Simulation summary

compound & space group & system & functional & remark & result \\
\hline
As1 Cd1 Na1 & Pnma, No. 62 & hole trapped by its own lattice distortion & r²SCAN & no self-trapped carrier was found & self-trapping energy E$_{ST}$ 0.00 eV \\
B1 Be2 F2 O3 Rb1 & R$\bar{3}$c, No. 167 & neutral O vacancy defect, under oxygen-rich conditions & r²SCAN & - & formation enthalpy 7.27 eV \\
Mg1 N2 V1 & P2/c, No. 13 & (10$\bar{1}$)-oriented surface, Mg1 N2 V1 termination above Mg1 N2 V1 & r²SCAN & - & surface energy per unit area 1.10 J/m² \\
Ba2 O6 Ti1 Zr1 & Fm$\bar{3}$m, No. 225 & Ti vacancy defect & r2SCAN with HSE06 band edges & further charges may be stable & (0/+1) CTL above the VBM 1.15 eV; (0/+1) CTL below the CBM 2.72 eV; (-4/0) CTL above the VBM 1.24 eV; (-4/0) CTL below the CBM 2.62 eV \\